Calculated properties

According to DFT-r2SCAN, the Ta interstitial (Ta<sub>i</sub>) in wurtzite beryllium oxide (remark: the spin is unsure; a lower state may be missing; the guest may have taken a host atom's site; this charge state isn't settled) has a local moment on the Ta atom (charge +4, in its PAW sphere) of 0.53 μB, a local moment on the Ta atom (charge +3, in its PAW sphere) of 1.16 μB and a local moment on the Ta atom (charge +1, in its PAW sphere) of 1.22 μB.
According to r2SCAN ΔSCF on r2SCAN+rVV10 geometries, a Cl atom (in Cl4W; bonded to W; one of 2 alike) of reacted WCl5 (split into Cl4W (on Mo and O) and Cl (on Mo)) on Mo(110)-(2×1) with 0.5 ML of O in threefold hollow sites (coverage 0.89 per nm²) (remark: not checked against measurements; other products may be lower) has a core-level Cl 2p3/2 binding-energy shift (relative to Cl bonded to H in gaseous HCl, after adding the adsorbate-free surface's work function) of -4.03 eV, an initial-state part of the Cl 2p3/2 shift (relative to Cl bonded to H in gaseous HCl, after adding the adsorbate-free surface's work function) of -0.25 eV and a final-state (screening) part of the Cl 2p3/2 shift (relative to Cl bonded to H in gaseous HCl, after adding the adsorbate-free surface's work function) of -3.78 eV.
At the DFT-r2SCAN level, Pb on Ti's site at the top of the slip by 1/3[-12-10] on (10-10) in Ti (space group P63/mmc) (remark: not checked against measurements; this method probably overstates the magnetism) shows a segregation energy (on the site nearest the fault plane, negative if bound) of -0.252 eV and a segregation energy (on the lowest site near the fault, negative if bound) of -0.424 eV.
According to HISS, an oxygen vacancy close to the interface between SiO<sub>2</sub> and the polar faces of 4H-SiC (model 3) (0.6 Å into the amorphous SiO2 from interface 2, the C face, (000-1), of 4H-SiC against SiO2, at a site bonded to 1 C + 1 Si, Fermi level at the VBM of 4H-SiC, against O2 molecules) (remark: one site in one model; not checked against measurements) has a formation energy (charge +1) of 3.73 eV.
At the HSE06 + one-dimensional multiphonon theory level, a Nb-for-Hf substitution complexed with a Si-for-Hf substitution (Nb<sub>Hf</sub>–Si<sub>Hf</sub>) in monoclinic hafnia (space group P2<sub>1</sub>/c, no. 14) (net spin 0 μB at charge +1 and 1 μB at charge 0) (remark: other routes probably dominate; such values missed their lab check badly, and real capture can be far faster) shows a direct multiphonon capture cross-section at 300 K (electron capture at charge +1) of 3.6e-15 cm², a direct multiphonon capture cross-section at 150 K (electron capture at charge +1) of 4.8e-15 cm², a direct multiphonon capture cross-section at 450 K (electron capture at charge +1) of 4e-15 cm², a direct multiphonon capture coefficient at 300 K (electron capture at charge +1) of 3.4e-08 cm³/s and an activation energy of the capture cross-section near 300 K (electron capture at charge +1) of 0.00 eV.
According to binary-encounter-Bethe (BEB) theory on G0W0 levels//ωB97X-D3(BJ), gaseous SiF3(OSiMe3) (name: trifluoro(trimethylsiloxy)silane) (remark: not checked against measurements) has an electron-impact ionization rate coefficient (Maxwellian electrons, kT = 2 eV) of 1.7e-16 m³/s, an electron-impact ionization rate coefficient (Maxwellian electrons, kT = 3 eV) of 1.9e-15 m³/s, an electron-impact ionization rate coefficient (Maxwellian electrons, kT = 5 eV) of 1.6e-14 m³/s and an electron-impact ionization rate coefficient (Maxwellian electrons, kT = 10 eV) of 1e-13 m³/s.
According to binary-encounter-Bethe (BEB) theory on G0W0 levels//ωB97X-D3(BJ), gaseous GaH2(NMe2) (name: (dimethylamido)dihydridogallium) (remark: not checked against measurements) has a total electron-impact ionization cross section at 70 eV of 12.5 Å², a total electron-impact ionization cross section at 100 eV of 12.2 Å², a total electron-impact ionization cross section at 200 eV of 9.85 Å², a total electron-impact ionization cross section at 500 eV of 6.00 Å² and a total electron-impact ionization cross section at 1000 eV of 3.74 Å².
According to r2SCAN on HSE06 geometries, a Hf-for-Al substitution complexed with a N-for-O substitution (Hf<sub>Al</sub>–N<sub>O</sub>) in α-aluminum oxide (space group R-3c, no. 167) (charge -1, spin 1/2, about C1 symmetry, nucleus: N with 3 Al at 1.82 to 1.92 Å and 1 Hf at 2.05 Å, part of the defect, 2.05 Å from the atom with the most spin) has a quadrupole coupling eQVzz/h of ¹⁴N of -1.28 MHz and a net spin on the atom (in its Voronoi cell) of 0.001 electrons.
At the rev-vdW-DF2 level, an ordered monolayer of the phosphonic acid C12H27O3P (R-PO(OH)2 → RPO3H* + H*, R = dodecyl, H* on a surface anion) on bare monoclinic ZrO<sub>2</sub>(001) substrate (remark: this kind of calculation missed its lab check; at one density or more, includes a rearrangement of the surface; at one density or more, protons moved, so the layer isn't quite the equation's product) shows a packing density with the lowest energy per molecule (out of 2.48 and 3.73) of 2.48 molecules/nm².
According to RPBE//r2SCAN+rVV10, the reaction N-H* + AlMe3 → N-AlMe2* + CH4 (first ligand exchange) on GaN(10-10), with one NH2 on each top Ga and one H on each top N (0.99 nm² cell) (remark: not checked against measurements) has an adsorption energy before reaction (negative if bound) of -0.25 eV, a reaction energy (from the separated reactants to the separated products) of -1.33 eV, a reaction energy (from the separated reactants to the separated products, at the best site found) of -1.36 eV, a reaction energy (from the separated reactants to the adsorbed products, before desorption) of -1.14 eV and a desorption energy of the gaseous product of -0.19 eV.
At the RPBE//r2SCAN+rVV10 level, the etch step (*O)SiCl3 + HCl(g) → *OH + SiCl4(g) (HCl breaking the last Si-O back bond; once the site has reacted with 2 HCl) on α-cristobalite SiO2(101) with 4.9 single silanols per nm² (1.63 nm² cell) (remark: not checked against measurements) shows an adsorption energy before reaction (negative if bound) of -0.14 eV, a reaction energy (from the separated reactants to the separated products) of -0.25 eV, a reaction energy (from the separated reactants to the adsorbed products, before desorption) of 0.03 eV and a desorption energy of the gaseous product of -0.28 eV.
According to DFT-HSE06, Pt on Ga's site in zinc-blende GaAs (space group F-43m) (charge +1, spin 1, about Cs symmetry, nucleus: As with 4 Ga at 2.45 to 2.46 Å, 6.18 Å from the atom with the most spin) (remark: the ground state is unsure; sensitive to the k-mesh; the isotropic part lacks core polarization; in a test radical the isotropic part was over 25% off the all-electron value) has a principal ⁷⁵As hyperfine value (smallest in size) of 15.3 MHz, a principal ⁷⁵As hyperfine value (middle in size) of 15.8 MHz and a principal ⁷⁵As hyperfine value (largest in size) of 28.8 MHz.
At the HSE06 + one-dimensional multiphonon theory level, a vacancy of Si in ZrSiO4 (space group I41/amd) (net spin 1 μB at charge -1 and 0 μB at charge -2, in a metastable form at charge -2) (remark: one charge is never the lowest (negative U); one vibration describes it poorly; the repulsion is overstated; depends on where the coupling is taken; such values missed their lab check badly, and real capture can be far faster) shows a direct multiphonon capture cross-section at 300 K (electron capture at charge -1) of 5.3e-20 cm², a direct multiphonon capture cross-section at 150 K (electron capture at charge -1) of 1.2e-21 cm², a direct multiphonon capture cross-section at 450 K (electron capture at charge -1) of 4.8e-19 cm², a direct multiphonon capture coefficient at 300 K (electron capture at charge -1) of 3e-13 cm³/s and an activation energy of the capture cross-section near 300 K (electron capture at charge -1) of 0.14 eV.
At the DFT-r2SCAN level, B trapped at a vacancy of C in trigonal tantalum hemicarbide (Ta<sub>2</sub>C) (space group P-3m1, no. 164) (remark: not checked against measurements) shows a log10 of the vacancies per host atom needed to trap half of the B (100 °C) of -44.5, a log10 of the vacancies per host atom needed to trap half of the B (400 °C) of -24.7 and a log10 of the vacancies per host atom needed to trap half of the B (800 °C) of -15.5.
At the DFT-HSE06 level, an Al-for-Si substitution complexed with a P-for-Si substitution (Al<sub>Si</sub>–P<sub>Si</sub>) in 4H-silicon carbide (in its lowest form at each charge) (remark: not checked against measurements) shows a relaxation volume (charge 0) of 0.8 Å³, a slope of the formation energy with tensile biaxial strain in the (001) plane (charge 0) of -30 meV/%, a slope of the formation energy with tensile strain under uniaxial stress along [100] (charge 0, minimum over orientations) of -19 meV/% and a slope of the formation energy with tensile strain under uniaxial stress along [100] (charge 0, maximum over orientations) of -8 meV/%.
According to LC-ωPBE-D3(BJ)/SMD//B3LYP-D4, the gallium silicate model compound Si(OH)<sub>3</sub>-OGa(OH)<sub>2</sub>(H<sub>2</sub>O) undergoing Si–O cleavage by HF in aqueous medium (3 further explicit waters, etchant at 1 mol/L, associative path) (remark: this method missed its lab check; includes the metal's uptake of water; the metal may hold too few waters; forms with a further bridge, which can be much lower, were left out) has a Gibbs energy of the reactant complex relative to the separated reactants (25 °C) of -3.9 kJ/mol.
According to HSE06 (relaxed in HSE06) + transition-state theory with r2SCAN prefactors, interstitial hydrogen in amorphous indium–gallium–tin–zinc oxide, In:Ga:Sn:Zn = 2:1:1:2 (145-atom sample no. 4) (remark: a learned potential made the glass; the activation energy is too high, to judge by measurements on In-Ga-Zn oxides) has a log10 of the defect's diffusivity in cm²/s (charge +1, at 100 °C) of -18.3, a log10 of the defect's diffusivity in cm²/s (charge +1, at 200 °C) of -14.8, a log10 of the defect's diffusivity in cm²/s (charge +1, at 300 °C) of -12.4 and a log10 of the defect's diffusivity in cm²/s (charge +1, at 400 °C) of -10.8.
At the r2SCAN+rVV10 level, N/CoSi<sub>2</sub>(111) (Si-Co-Si trilayer termination) at 12.8 N nm⁻², from the clean surface (1.10 nm² cell) (remark: a rebuilt layer, which a real surface needn't reach; from a provisional projection) shows a mean N-Si ICOHP (added N bonded to 3 Si) of -7.70 eV and a mean N-Si bond order ICOBI (added N bonded to 3 Si) of 0.78.
According to r2SCAN-D4/SMD//B3LYP-D4, the aqueous-phase oxidation of In(OH)<sub>2</sub>(H<sub>2</sub>O)-AsH<sub>2</sub> (a model cluster for InAs) with H<sub>2</sub>O<sub>2</sub> at the In-As bond (1 further explicit water, etchant at 1 mol/L, multistep oxidation) (remark: this method missed its lab check; the change with temperature is unreliable; the metal has fewer neighbors than in many solids, so may react far more easily than its film; the metal may hold too few waters; ωB97M-V's barriers on metals are below measured ones) has a log10 of the Eyring rate per bond in s⁻¹ (80 °C, 1 mol/L of etchant) of 2.5.
At the rev-vdW-DF2 level, the reaction Ni(CH2CHCH2)(Cp)* + H* → Ni(CH2CHCH2)* + CpH* on Ni/Si-terminated NiSi(010) (axes b < a < c) (remark: the saddle is only one stage's, and another may be higher; DFT didn't follow the whole path) shows a Ni-C distance in the transition state (breaking bond) of 3.14 Å, a C-H distance in the transition state (forming bond) of 1.13 Å, a magnitude of the transition state's imaginary frequency (rigid slab) of 23 cm-1, a net Bader charge on the adsorbate in the transition state of -1.44 e and a zero-point correction to the forward barrier of 0.08 eV.
According to r2SCAN+rVV10, the reaction I(g) → I(surface) on I-covered InP(110) at a coverage of 4.1 I atoms/nm², starting from the clean surface (1.47 nm² cell) (remark: this method missed its lab check on metals; a rebuilt layer, which a real surface needn't reach) has a mean reaction energy (from zero up to this coverage) of -2.54 eV.
According to DFT-r2SCAN, Pca2₁ ZrO<sub>2</sub> with 3.12% Be on cation sites, compensated by vacancies on 1.56% of O sites ((001) film at -2% biaxial strain, one quasi-random Zr31BeO63 cell, uniform polarization reversal with oxygen crossing the cation planes, through Pbcm) (remark: not checked against measurements) has a switching barrier of 132.9 meV per formula unit, an energy of the reversed state relative to the start, with the dopants left in place of 12.6 meV per formula unit and a spontaneous polarization (half the charge switched along c) of 69.9 μC/cm².
At the LAK on r2SCAN geometries level, a Ga atom (bonded to 5 O; 3.30 Å from the defect) at an O vacancy (charge +2; the missing O was bonded to 2 In and 1 Ga; nearest metals In at 2.1 Å, Ga at 2.2 Å, In at 2.5 Å, In at 2.9 Å and In at 3.1 Å) in amorphous In-Ga oxide (In:Ga = 1:2) (remark: such values missed their lab check; a learned potential made the glass; includes a lasting rearrangement of the glass) shows a quadrupole coupling C_Q of ⁷¹Ga of 20.3 MHz.
At the DFT-r2SCAN level, an O atom (bonded to 2 In and 1 Ga at 1.86 to 2.09 Å) in a-In–Ga–Zn–O with cation ratio In:Ga:Zn = 2:3:1 (defect-free, quenched sample 5) (remark: such values missed their lab check; a learned potential made the glass) shows a quadrupole coupling C_Q of ¹⁷O of 5.83 MHz and a field-gradient asymmetry η of 0.37.